Calculated properties

BiGeTe3 (P-31m) / r2SCAN with spin-orbit coupling / r2SCAN+SOC band gap 0.07 eV